Calculated properties

Task: estimate the TPSS result for triclinic Se7TaTeV (space group #1).
Answer: density of states within about 0.4 eV of the Fermi energy 0.277 states/eV per atom, spin polarization P close to the Fermi level 1.17 % and maximum local spin moment 0.733 Bohr magnetons